monoclinic Ca<sub>3</sub>ZnO<sub>4</sub> [Pm, monoclinic] was studied in rigid-ion Morse (force field), where its lowest q = 0 optical phonon frequency ν<sub>opt</sub> (minus sign if imaginary) equals 32.93 cm^-1. rhombohedral PbSc<sub>2</sub>SnO<sub>6</sub> [R3, rhombohedral] was studied in HSE06, where its lowest q = 0 optical phonon frequency ν<sub>opt</sub> (minus sign if imaginary) equals 80.52 cm^-1. Within rVV10, monoclinic ThSe<sub>2</sub>Cl<sub>2</sub> [C2/m, monoclinic] ((001) plane strained biaxially by -1.5%) is found to have a lowest q = 0 optical phonon frequency ν<sub>opt</sub> (minus sign if imaginary) of 35.07 cm^-1. Sr2SBr2 [R-3m] was studied in HSE06+D3, where its lowest q = 0 optical phonon frequency ν<sub>opt</sub> (minus sign if imaginary) equals 55.36 cm^-1. Within PBEsol, rhombohedral RbRhO<sub>2</sub> [R-3m, rhombohedral] is found to have a lowest q = 0 optical phonon frequency ν<sub>opt</sub> (minus sign if imaginary) of 99.94 cm^-1. Pt2Mo-type VNi<sub>2</sub> [Immm, orthorhombic] (under uniaxial strain of +2% in the [001] direction) was studied in PBEsol, where its lowest q = 0 optical phonon frequency ν<sub>opt</sub> (minus sign if imaginary) equals 195.5 cm^-1. orthorhombic In<sub>2</sub>AlP<sub>3</sub> [Cmc2<sub>1</sub>, orthorhombic] was studied in PBEsol, where its lowest q = 0 optical phonon frequency ν<sub>opt</sub> (minus sign if imaginary) equals 57.38 cm^-1, its lattice thermal conductivity (κ<sub>xx</sub> + κ<sub>yy</sub> + κ<sub>zz</sub>)/3 at 300 K equals 25.98 W/m·K and its isotopically pure lattice thermal conductivity κ<sub>pure</sub> at 300 K, averaged over x, y and z equals 26.05 W/m·K. trigonal Pt<sub>9</sub>Al<sub>2</sub>Ga [P-3m1, trigonal] was studied in HSE06, where its lowest q = 0 optical phonon frequency ν<sub>opt</sub> (minus sign if imaginary) equals 45.59 cm^-1. Within HSE06, monoclinic Zn<sub>2</sub>Sb<sub>2</sub>O<sub>7</sub> [C2/m, monoclinic] is found to have a lowest q = 0 optical phonon frequency ν<sub>opt</sub> (minus sign if imaginary) of 67.86 cm^-1. Within HSE06, LaCuOTe [P4/nmm] (on the lattice of AcCuOTe) is found to have a lowest q = 0 optical phonon frequency ν<sub>opt</sub> (minus sign if imaginary) of 34.27 cm^-1. trigonal Cu<sub>2</sub>TiAs<sub>2</sub> [P-3m1, trigonal] (in the Cu<sub>2</sub>HfAs<sub>2</sub> lattice) was studied in PBEsol, where its lowest q = 0 optical phonon frequency ν<sub>opt</sub> (minus sign if imaginary) equals 80.44 cm^-1. Within PBEsol, trigonal Ti<sub>3</sub>NbAl<sub>2</sub>N<sub>2</sub> [P3m1, trigonal] is found to have a lowest q = 0 optical phonon frequency ν<sub>opt</sub> (minus sign if imaginary) of 97.94 cm^-1, a phonon resistivity ρ<sub>ph</sub> perpendicular to c at T = 300 K of 20.14 uOhm cm, a ρ<sub>ph</sub>(300 K) along c of 66.45 uOhm cm, an EPC constant λ of 0.320 and a mean free path of electrons at 300 K of 6.161 nm. Within PET-MAD-S 1.6 (machine-learned potential), NbRuZn2 [P4/mmm] is found to have a lowest q = 0 optical phonon frequency ν<sub>opt</sub> (minus sign if imaginary) of 117.3 cm^-1. Within PBEsol, monoclinic Ba<sub>2</sub>Sc<sub>2</sub>O<sub>5</sub> [C2/m, monoclinic] is found to have a lowest q = 0 optical phonon frequency ν<sub>opt</sub> (minus sign if imaginary) of 84.18 cm^-1. Within PBEsol, orthorhombic V<sub>4</sub>AlMo<sub>3</sub> [Fmmm, orthorhombic] is found to have a lowest q = 0 optical phonon frequency ν<sub>opt</sub> (minus sign if imaginary) of 131.6 cm^-1. Within PBEsol, orthorhombic NbTi<sub>3</sub>Si<sub>4</sub> [Pmm2, orthorhombic] is found to have a lowest q = 0 optical phonon frequency ν<sub>opt</sub> (minus sign if imaginary) of 100.1 cm^-1.